Simulation summary

Within PBEsol, La2Co4SbAs3 (Amm2) is found to have an energy relative to the composition-weighted average of LaCo2As2 and LaCo2Sb2 in their I4/mmm forms of 9.756 meV atom⁻¹, a ν_VRH of 0.269, a speed of sound (longitudinal, polycrystalline) of 4.913 km s⁻¹, a polycrystalline transverse sound velocity of 2.762 km s⁻¹ and a Debye temperature ΘD from the average sound velocity of 353.4 K.
Within PBEsol+SOC, LaCo2SbAs (Fmm2, No. 42) (remark: doubtful: it includes the strain energy of another functional's geometry) is found to have an energy relative to the composition-weighted average of LaCo2As2 and LaCo2Sb2 in their I4/mmm forms of 6.747 meV atom⁻¹.